We ran r2SCAN on the nickel beryllium phosphide NiBeP in Pnma and found that its volume is 11.4 Å³/atom.

We ran r2SCAN+rVV10 on the potassium platinum germanide KPtGe$_2$ in R$\bar{3}$m and found that its volume is 23.6 Å³/atom.